Calculated properties

Formula & Space group & System & Functional & Result \\
\hline
tetragonal MnNiCu2 & I4/mmm & (100)-oriented surface, film thickness 3.5 Å & LDA & DOS within ~0.2 eV of EF 0.614 states/eV per atom; DOS spin polarization near EF -44.66 %; highest spin magnetic moment among all atomic sites 3.638 μ_B \\
FePt2Ni & I-4m2 & (100) surface, 5.6 Å film & r2SCAN+rVV10 & net magnetization 1.25 μ_B/atom \\